First-principles data

La-Ni-Ga-Sn compound La2Ni2Ga3Sn (Cmmm) by r2SCAN -> partial DOS of La 5d states at E_F per eV and La atom 0.83, partial DOS of La 4f states at E_F per eV and La atom 0.073, partial DOS of Ni 3d states at E_F per eV and Ni atom 0.48, partial DOS of Ga 4s states at E_F per eV and Ga atom 0.022, partial DOS of Ga 4p states at E_F per eV and Ga atom 0.44, partial DOS of Sn 5s states at E_F per eV and Sn atom 0.019
Sr-Ag-Bi compound SrAg9Bi2 (R-3m) by r2SCAN -> partial DOS of Sr 4d states at E_F per eV and Sr atom 0.50, partial DOS of Ag 4d states at E_F per eV and Ag atom 0.054, partial DOS of Bi 6s states at E_F per eV and Bi atom 0.041, partial DOS of Bi 6p states at E_F per eV and Bi atom 0.86